Simulation summary

Within DFT-PBE, Al2AsSb (No. 115) is found to have a direction-averaged hole mass mh (harmonic mean) of 0.175 m₀, an arithmetic mean of the Voigt and Reuss shear moduli of 34.37 GPa, a Young's modulus (Voigt–Reuss–Hill average) of 86.14 GPa, an elastic stiffness c11 of 109.3 GPa and an elastic stiffness c12 of 22.23 GPa.
Within DFT (LDA), Fe2MnNiB4 (No. 6) is found to have a Mn-site bond length averaged over the 7 nearest neighbours of 2.114 Å.